DFT results

Formula  Space group  Method  net magnetic moment μ [Bohr magnetons per atom]
Ba2 O6 Pu1 Th1  No. 12  r2SCAN+U  0.40
Mg3Fe2O5  P-1  r2SCAN+U  0.00
Ga6 Ti5 V1  No. 71  DFT (r2SCAN)  0.00
Rb5Ni2O4  P-1  DFT (r2SCAN)  0.27
Ce3 Pb1 Sn6  No. 65  DFT (r2SCAN)  0.00
Y6PdSi2  P-62m  DFT (r2SCAN)  0.33
Fe5 Sc1 Ti4  No. 123  DFT (r2SCAN)  0.00
Ag3 O4 Ru1  No. 91  DFT (r2SCAN)  0.00
Al4 Fe2 Y3  No. 2  DFT (r2SCAN)  0.51
As1 Bi2 Ti6  No. 189  DFT (r2SCAN)  0.00
Au3 Ba2 Sb4 Sc1  No. 115  r2SCAN+rVV10  0.00
Fr1 O4 Pu1  No. 123  r2SCAN+U  0.00
Mg3 Mn1 Rh3  No. 166  DFT (r2SCAN)  0.00
Fe1 Ir5 Mg2 Si2  No. 127  DFT (r2SCAN)  0.44
C4 Cr4 U1  No. 87  DFT (r2SCAN)  0.00
Ni4 V1 Zn1  No. 12  DFT (r2SCAN)  0.00
Br3 F1 Ru1  No. 13  r2SCAN+rVV10  0.00
Co1 Fe1 Sn1 Ta1  No. 216  DFT (r2SCAN)  0.50
Sc5Ag3  P4/mmm  DFT (r2SCAN)  0.00
Cr1 Np3 Se8 Tl3  No. 166  r2SCAN+rVV10  0.00
La1 O6 Ta2  No. 12  DFT (r2SCAN)  0.00
In2 La2 Sc1  No. 12  DFT (r2SCAN)  0.06
Ba1 O6 V1 W1  No. 5  r2SCAN+U  0.11
Cr1 F6 V1  No. 148  r2SCAN+U  0.62